Computed values

PBEsol run on Nb3Bi (Pm-3n) finished: calculated E_g = 0.00 eV [experiment: band gap 0 eV (A15, a metal, no gap)]
HSE06@PBE run on Sb4SSeTe4 (Pm), sheet, 2 layers finished: calculated direct band gap = 0.686 eV